{"compound": "Ni2 Pd1 Pt2 Ru1", "space_group": "I-4m2, No. 119", "method": "PET-OMat-S (machine-learned potential)", "mean atomic volume [Å³ per atom]": 13.7}